[DFT-r2SCAN] CsSrScI₆ (P312, no. 149) (remark: without LO-TO splitting): highest Γ-point phonon frequency = 210 cm^-1
[PET-OMat-S (machine-learned potential)] Zr₂TiHfN₄ (P3m1, no. 156): volume per atom = 11.4 Å3/atom
[N12] Ca₃Nb₂O₈ (C2/m, no. 12): volume per atom = 14.3 Å3/atom
[DFT-r2SCAN] CsIn5Bi2 (P3m1), on the lattice of CsNa5Bi2: average DOS within approximately ±0.2 eV of the Fermi level = 0.591 states/eV per atom
[DFT-PBEsol] LiZnSBr (P3m1, no. 156), in the LiCdSBr lattice: frequency of the lowest Γ-point optical mode (negative values denote imaginary frequencies) = 55.36 cm^-1
[HSE12s] Nb₆PtAl (Pm-3, no. 200) (remark: without LO-TO splitting): highest Γ-point phonon frequency = 304 cm^-1
[HISS] B₆P₂AsSb₃ (P3m1, no. 156), biaxial ε_∥ = -0.8%, (10-10) plane: calculated E_g = 0.76 eV
[PET-MAD-S 1.6 (machine-learned potential)] Ta2ZnAl (Amm2), +3% biaxial strain in the (001) plane, other dimensions held: frequency of the lowest Γ-point optical mode (negative values denote imaginary frequencies) = 72.57 cm^-1
[SCAN] BaTiRuAs₂ (I-4m2, no. 119): average DOS within approximately ±0.2 eV of the Fermi level = 0.492 states/eV per atom
[DFT-HSE06] MgHfO₃ (C2/m, no. 12): calculated lowest direct bandgap = 4.855 eV
[r2SCAN+D3(BJ)] Lu₂PbI₂ (R-3m, no. 166), (0001) biaxial strain, ε_∥ = -2.25%, ε_⊥ = 0: strain-induced change in total energy = 9.730 meV atom⁻¹, mean in-plane stress σ_∥ (positive = tensile) = -2.045 GPa
[r2SCAN+rVV10+SOC] MgPbS₂ (P6₃mc, no. 186): directional harmonic mean hole mass ⟨1/m_h*⟩⁻¹ = 0.886 m0
[DFT-HSE06] H-phase Ti₂AlN, (0001) biaxial strain, ε_∥ = +1%, ε_⊥ = 0: frequency of the lowest Γ-point optical mode (negative values denote imaginary frequencies) = 108.5 cm^-1
[DFT-PBEsol] Hf₂CSe (R-3m, no. 166): volume per atom = 15.7 Å3/atom
[DFT-r2SCAN] V₆IrGe (Pm-3, no. 200): total EPC strength λ = 0.975, electron MFP at 300 K = 1.544 nm
[HISS] MgZrIrCu (F-43m, no. 216) (remark: without LO-TO splitting): highest Γ-point phonon frequency = 293 cm^-1